Simulation summary

[DFT-HSE06] Ba4BiTe2I [I4/mmm] (remark: doubtful: it includes the strain energy of another functional's geometry): formation energy = -1.79 eV atom⁻¹